First-principles data

| formula | case | functional | remark | 298 K enthalpy referenced to the isolated reactants [kJ/mol] |
|---|---|---|---|---|
| reactant complex of the gas-phase reaction Hf(N(CH3)2)4 + SiH(NH2)3 → HfH(N(CH3)2)3 + Si(NH2)3(N(CH3)2) | singlet; second reactant: a molecular model of a hydride on nitride; surface modeled: silicon nitride | PBE0-D3(BJ)//ωB97X-D3(BJ) | not checked against measurements | -85.6 |
| MoOF4···SiF(OH)(OSiH3)2 precursor complex for gas-phase conversion to MoO(OSiF(OSiH3)2)F3 and HF | singlet; second reactant: a molecular model of a silanol beside a fluoride; surface modeled: silica | r2SCAN-D4//ωB97X-D3(BJ) | not checked against measurements | -68.3 |
| the reactant complex of the gas-phase reaction Si(OCH3)3(CH2CH2CH3) + SiF(OH)(OSiH3)2 → Si(OCH3)2(CH2CH2CH3)(OSiF(OSiH3)2) + CH3OH | singlet; second reactant: a molecular model of a silanol beside a fluoride; surface modeled: silica | r2SCAN-D4//ωB97X-D3(BJ) | not checked against measurements | -53.7 |
| the reactant complex of the gas-phase abstraction In(CH3)3 + Cl → In(CH2)(CH3)2 + HCl | doublet | ωB97M-V//ωB97X-D3(BJ) | not checked against measurements | -179.0 |
| the product complex of the gas-phase ligand exchange GaF3 + TiCl4 → GaClF2 + TiCl3F | singlet | ωB97M-V//ωB97X-D3(BJ) | not checked against measurements | -167.7 |
| entrance-channel complex of the gas-phase Co(CO)3 + SiH2Cl2 → Co(SiH2Cl)Cl(CO)3 oxidative addition | doublet spin state | r2SCAN-D4//ωB97X-D3(BJ) | not checked against measurements | -71.7 |
| precursor complex for the gas-phase GaF3 + SiCl2 → Ga(SiCl2F)F2 insertion | spin multiplicity 1 | ωB97M-V//ωB97X-D3(BJ) | not checked against measurements | -137.5 |
| the reactant complex of the gas-phase oxidative addition Ru(tmm)(CO)2 + HI → RuH(tmm)I(CO)2 | singlet; tmm: trimethylenemethane | r2SCAN-D4//ωB97X-D3(BJ) | not checked against measurements | -75.3 |
| product complex of the gas-phase ligand exchange Rh(Me-amd)(CO)2 + AlH3 → RhH(CO)2 + AlH2(Me-amd) | singlet; Me-amd: N,N'-dimethylacetamidinate | r2SCAN-D4//ωB97X-D3(BJ) | not checked against measurements | -246.9 |
| the reactant complex of the gas-phase ligand exchange Si(CH3)3(N(CH3)2) + SiH2Cl2 → SiCl(CH3)2(N(CH3)2) + SiH2ClCH3 | singlet | ωB97M-V//ωB97X-D3(BJ) | not checked against measurements | -23.2 |
| intermediate of the gas-phase ligand exchange Ni(tmeda)Cl2 + AlH(CH3)2 → NiH(tmeda)Cl + Al(CH3)2Cl | triplet, with both the old and the new bonds; tmeda: tetramethylethylenediamine | r2SCAN-D4//ωB97X-D3(BJ) | not checked against measurements | -143.3 |
| reactant complex of the gas-phase oxidative addition Ru(acac)2(CO) + HCl → RuH(acac)2Cl(CO) | singlet; acac: acetylacetonate | r2SCAN-D4//ωB97X-D3(BJ) | not checked against measurements | -43.7 |
| the reactant complex of the gas-phase reaction Al(CH3CH(CH3)O)(CH3)2 + cyclo[OSiH2OSiH2] → Al(OSiH2OSiH2OCH(CH3)2)(CH3)2 | singlet; second reactant: a molecular model of a siloxane ring of two Si; surface modeled: silica | PW6B95-D3(BJ)//ωB97X-D3(BJ) | not checked against measurements | -94.8 |
| gas-phase complex formed between MoCl5 and Si(NH2)(OSiH3)3 before they react to yield Mo(NHSi(OSiH3)3)Cl4 and HCl | doublet; second reactant: a molecular model of an amino group on oxide; surface modeled: silicon oxynitride | r2SCAN-D4//ωB97X-D3(BJ) | not checked against measurements | -95.4 |
| exit-channel complex of the gas-phase MoOF4 + SiH2Cl2 → MoOClF3 + SiH2ClF ligand exchange | spin multiplicity 1 | ωB97M-V//ωB97X-D3(BJ) | not checked against measurements | -53.7 |
| post-reactive complex for Al(CH3)2Cl + Si2H6 → Al(SiH3)(CH3)2 + SiH3Cl (silylation, gas phase) | spin multiplicity 1 | ωB97M-V//ωB97X-D3(BJ) | not checked against measurements | 53.1 |
| the reactant complex of the gas-phase ligand exchange IrF6 + AlCl3 → IrClF5 + AlCl2F | quartet | r2SCAN-D4//ωB97X-D3(BJ) | not checked against measurements; strong spin-orbit coupling is left out | -68.9 |
| product complex of the gas-phase oxygen transfer MoO2Br2 + CO → MoOBr2 + CO2 | spin multiplicity 1 | r2SCAN-D4//ωB97X-D3(BJ) | not checked against measurements; spin-contaminated | 67.4 |
| product complex of the gas-phase ligand exchange MoF6 + Al(N(CH3)2)3 → Mo(N(CH3)2)F5 + Al(N(CH3)2)2F | spin multiplicity 1 | PW6B95-D3(BJ)//ωB97X-D3(BJ) (ωB97X-V for some structures) | not checked against measurements | -210.9 |
| reactant complex of the gas-phase ligand exchange Ir(EtCp)(cod) + Al(CH3)3 → Ir(CH3)(cod) + Al(EtCp)(CH3)2 | singlet; cod: 1,5-cyclooctadiene | ωB97M-V//ωB97X-D3(BJ) | not checked against measurements | -37.6 |
| pre-reaction complex of the gas-phase reaction MoO2Br2 + Si(CH3)(OSiH3)3 → MoO2(CH3)Br + SiBr(OSiH3)3 | singlet; second reactant: a molecular model of a methyl; surface modeled: a low-k organosilicate | r2SCAN-D4//ωB97X-D3(BJ) | not checked against measurements | -25.5 |
| the product complex of the gas-phase ligand exchange Ir(EtCp)(cod) + Al(CH3)3 → Ir(CH3)(cod) + Al(EtCp)(CH3)2 | singlet; cod: 1,5-cyclooctadiene | r2SCAN-D4//ωB97X-D3(BJ) | not checked against measurements | -9.2 |
| product complex of the gas-phase reaction MoH2Cp2 + Si(NH2)4 → MoH(NH2)Cp2 + SiH(NH2)3 | singlet; second reactant: a molecular model of an amino group; surface modeled: silicon nitride | PW6B95-D3(BJ)//ωB97X-D3(BJ) | not checked against measurements | 104.9 |
| the reactant complex of the gas-phase oxidative addition Ir(MeCp) + H2O → IrH(MeCp)(OH) | triplet | PW6B95-D3(BJ)//ωB97X-D3(BJ) | not checked against measurements; strong spin-orbit coupling is left out | -83.2 |